## a-Al2O3 slab with 7.2 surface OH per nm², tricarbonyl(cycloheptatriene)molybdenum adsorbed on a full inhibitor layer of bis(dimethylamino)dimethylsilane (bound by SiMe2(NMe2)2 + H* → SiC4H12N* + C2H7N; 1.8 per nm²), lateral cell area: 1.11 nm²
transition-state theory on optB88-vdW//r2SCAN+rVV10 results
remark: not checked against measurements; one patch of a glass that a learned potential made; the slab has a lower form; with estimated vibrations
kB T² d ln k_des/dT for molecular desorption at 250 °C: 0.75 eV
lg(k_des/s⁻¹), molecular desorption, T = 150 °C: 9.0
lg(k_des/s⁻¹), molecular desorption, T = 250 °C: 10.8
lg(k_des/s⁻¹), molecular desorption, T = 350 °C: 11.9

## amorphous HfO2 with 6.7 OH per nm², HfI4 adsorbed on a full inhibitor layer of (dimethylamino)trimethylsilane (bound by SiMe3(NMe2) + H* → SiC3H9* + C2H7N; 2.5 per nm²), 1.19 nm² cell
transition-state theory on optB88-vdW//r2SCAN+rVV10 results
remark: not checked against measurements; one patch of a glass that a learned potential made; with estimated vibrations
kB T² d ln k_des/dT for molecular desorption at 250 °C: 0.93 eV
lg(k_des/s⁻¹), molecular desorption, T = 150 °C: 7.8
lg(k_des/s⁻¹), molecular desorption, T = 250 °C: 9.9
lg(k_des/s⁻¹), molecular desorption, T = 350 °C: 11.4

## amorphous Si3N4 surface with 4.3 F atoms and 4.3 NH groups per nm², (dimethylamino)trimethylsilane adsorbed, lateral cell area: 1.16 nm²
transition-state theory on rev-vdW-DF2//r2SCAN+rVV10 results
remark: not checked against measurements; one patch of a glass that a learned potential made; the slab has a lower form
kB T² d ln k_des/dT for molecular desorption at 250 °C: 0.59 eV
lg(k_des/s⁻¹), molecular desorption, T = 150 °C: 11.0
lg(k_des/s⁻¹), molecular desorption, T = 250 °C: 12.4

## a-SiO2 slab with 4.1 surface OH per nm², bis(2,4-dimethylpentadienyl)ruthenium adsorbed, lateral cell area: 1.45 nm²
transition-state theory on rev-vdW-DF2//r2SCAN+rVV10 results
remark: not checked against measurements; one patch of a glass that a learned potential made; the slab has a lower form
kB T² d ln k_des/dT for molecular desorption at 250 °C: 1.01 eV
lg(k_des/s⁻¹), molecular desorption, T = 150 °C: 5.9
lg(k_des/s⁻¹), molecular desorption, T = 250 °C: 8.2
lg(k_des/s⁻¹), molecular desorption, T = 350 °C: 9.8
lg(k_des/s⁻¹), molecular desorption, T = 450 °C: 10.9